Calculated properties

According to DFT (LDA), perovskite SrTiO<sub>3</sub> with 1 In substituting for Ti and 1 H interstitial per 8 formula units (most favorable arrangement found, cell and ions relaxed, space group P1, referred to pseudo-cubic axes a ≤ b ≤ c) (remark: the same calculation in r2SCAN+rVV10 missed its lab check; the cell is polar, so this may be a frozen ferroelectric's response; omits the quantum motion that keeps real SrTiO3 non-polar) has a soft-mode share of the b-axis lattice permittivity of 0.18.

According to DFT (LDA), a coherent, periodic (111) multilayer of perovskite-phase SrTiO<sub>3</sub> and CaZrO<sub>3</sub> (2/2 superlattice, fully relaxed, space group R3, pseudocubic axes with a ≤ b ≤ c) (remark: the same calculation in r2SCAN+rVV10 missed its lab check; the cell is polar, so this may be a frozen ferroelectric's response; omits the quantum motion that keeps real SrTiO3 non-polar) has a soft-mode share of the b-axis lattice permittivity of 0.19 and a fraction of the c-axis ionic permittivity due to the soft mode of 0.19.